Crystal & Case & Functional & Remark & FS energy referenced to the separated reactants, neutral dangling bond and gas-phase H2S [eV] \\
\hline
threefold-coordinated Si with two O and one Si neighbours and an unpaired dangling bond, near the SiO2/Si(110) interface & 1.4 Å into the amorphous SiO2 from interface 1, total charge 0, reaction: among the atoms of Si• + H2S, a step that breaks S-H and forms Si-H & r2SCAN & one path at one site in one model; the products have a lower arrangement; not checked against measurements & 0.39 \\
As dangling bond with one As, one Ga and one In back-bond near the Al2O3/As-terminated In0.5Ga0.5As(001) interface & 1.4 Å into the In0.5Ga0.5As from interface 2, the lower As-terminated (001) face of In0.5Ga0.5As against Al2O3, total charge 0, reaction: among the atoms of As• + H2S, a step that forms As-S & LC-ωPBE & one path at one site in one model; not checked against measurements & -0.35 \\
Si dangling bond with three C back bonds near the interface of SiO2 on 4H-SiC{0001} polar faces & 0.8 Å into the 4H-SiC from interface 1, the Si face, (0001), of 4H-SiC against SiO2, total charge 0, reaction: Si• + H2S → Si-SH + H & r2SCAN & one path at one site in one model; the end is hardly a minimum; not checked against measurements & 2.20 \\